Calculated properties

Task: estimate the DFT-PBE result for orthorhombic MgZnO2 [Ima2, No. 46].
Answer: E − E(P-4m2 ordering) 1.023 meV atom⁻¹

Task: estimate the DFT-PBE result for orthorhombic FeCoB [Fmmm, No. 69].
Answer: magnetic moment 1.01 μ_B/atom

Q: What does DFT-r2SCAN give for SrRuSe3 [Imma] (remark: doubtful: it includes the strain energy of another functional's geometry)?
A: The heat of formation is -0.80 eV per atom.

Q: What does AM05 give for tetragonal Hg2SeTe [P-4m2, No. 115] (-3% uniaxial strain along [001])?
A: The volume is 31.9 Å³/atom.

Q: What does DFT-PBE give for orthorhombic Ba2TiRuO6 [Pmm2, No. 25]?
A: The calculated energy band gap is 0.00 eV.

Q: What does r2SCAN+rVV10 give for orthorhombic Ta3VO10 [Amm2, No. 38] (remark: doubtful)?
A: The average electron effective mass is 1.57 m₀.

Task: estimate the DFT-PBEsol result for trigonal NaLi2H3 [P-3m1, No. 164] (-1% uniaxial strain along [11-20]).
Answer: a 3.023 angstrom, unit-cell edge length c 7.433 angstrom, crystal density 1.133 g cm⁻³, average nearest-neighbor distance 2.099 angstrom, shortest Li–neighbor distance in the first coordination shell 2.063 angstrom and largest Li–ligand distance in the first coordination shell 2.088 angstrom

Q: What does DFT-PBEsol give for hexagonal MoFeSn [P6_3/mmc, No. 194] (-1% biaxial strain in the (0001) plane)?
A: The volume is 15.1 Å³/atom.

Task: estimate the MACE-MPA-0 (machine-learned potential) result for rhombohedral Ni4GeSi3 [R3, No. 146] (+0.5% biaxial strain in the (0001) plane).
Answer: volume 11.7 Å³/atom

Q: What does DFT-PBE give for hexagonal ScAl2As3 [P-6m2, No. 187] (on the lattice of ScAl2P3)?
A: The density of states within about 0.2 eV of the Fermi energy is 0.223 states/eV per atom.

Q: What does MACE-MPA-0 (machine-learned potential) give for FeCo2Mn2 [I4/mmm]?
A: The G_Hill is 90.72 GPa, the polycrystalline Young's modulus (Hill) is 227.6 GPa, the second-order elastic constant C11 is 295.2 GPa, the second-order elastic constant C12 is 34.84 GPa, the second-order elastic constant C13 is 122.5 GPa and the second-order elastic constant C33 is 246.0 GPa.

Q: What does MACE-MPA-0 (machine-learned potential) give for monoclinic Rb3TaNb2O9 [Cm, No. 8] (remark: doubtful)?
A: The heat of formation is -2.59 eV per atom.